First-principles data

Pd<sub>3</sub>Rh<sub>2</sub>Ti<sub>3</sub> in P-62m / r2SCAN / unscreened Drude ħω_p: 3.19 eV / lowest principal unscreened plasma frequency: 2.33 eV / lowest bulk plasmon energy: 10.77 eV / absorptance averaged over the solar spectrum in the opaque limit: 41 % / daylight transmittance of a 10 nm film: 21 % / width of the hyperbolic region: 0.00 eV
Zn<sub>3</sub>Au<sub>2</sub>Ca in C2/m / r2SCAN / unscreened Drude ħω_p: 4.89 eV / lowest principal unscreened plasma frequency: 3.49 eV / lowest bulk plasmon energy: 10.66 eV / plasmonic figure of merit −ε′/ε″ at 633 nm: 1.2 / absorptance averaged over the solar spectrum in the opaque limit: 24 % / daylight transmittance of a 10 nm film: 31 %
IrW<sub>3</sub>Ta<sub>4</sub> in Pmmm / r2SCAN / unscreened Drude ħω_p: 5.26 eV / lowest principal unscreened plasma frequency: 4.95 eV / lowest bulk plasmon energy: 23.77 eV / plasmonic figure of merit −ε′/ε″ at 633 nm: 0.18 / absorptance averaged over the solar spectrum in the opaque limit: 37 % / daylight transmittance of a 10 nm film: 17 %
Pd<sub>2</sub>IrMgB in P4/mmm / r2SCAN / unscreened Drude ħω_p: 1.58 eV / lowest principal unscreened plasma frequency: 1.45 eV / lowest bulk plasmon energy: 15.49 eV / plasmonic figure of merit −ε′/ε″ at 633 nm: 0.03 / absorptance averaged over the solar spectrum in the opaque limit: 40 % / daylight transmittance of a 10 nm film: 18 %
AgRuPu<sub>2</sub> in P4/mmm / r2SCAN / unscreened Drude ħω_p: 3.06 eV / lowest principal unscreened plasma frequency: 2.74 eV / lowest bulk plasmon energy: 11.59 eV / absorptance averaged over the solar spectrum in the opaque limit: 41 % / daylight transmittance of a 10 nm film: 19 % / width of the hyperbolic region: 0.00 eV
SnIn<sub>3</sub>Pd<sub>4</sub>Ba<sub>2</sub> in P-4m2 / r2SCAN / unscreened Drude ħω_p: 4.10 eV / lowest principal unscreened plasma frequency: 2.77 eV / lowest bulk plasmon energy: 10.30 eV / plasmonic figure of merit −ε′/ε″ at 633 nm: 1.2 / absorptance averaged over the solar spectrum in the opaque limit: 33 % / daylight transmittance of a 10 nm film: 45 %
PdTi<sub>6</sub>C<sub>4</sub> in Cmcm / r2SCAN / unscreened Drude ħω_p: 2.88 eV / lowest principal unscreened plasma frequency: 1.64 eV / lowest bulk plasmon energy: 11.57 eV / absorptance averaged over the solar spectrum in the opaque limit: 46 % / daylight transmittance of a 10 nm film: 28 % / width of the hyperbolic region: 0.00 eV
In<sub>2</sub>Mg<sub>3</sub>Sr in C2/m / r2SCAN / unscreened Drude ħω_p: 3.92 eV / lowest principal unscreened plasma frequency: 2.89 eV / lowest bulk plasmon energy: 10.71 eV / plasmonic figure of merit −ε′/ε″ at 633 nm: 0.22 / absorptance averaged over the solar spectrum in the opaque limit: 36 % / daylight transmittance of a 10 nm film: 19 %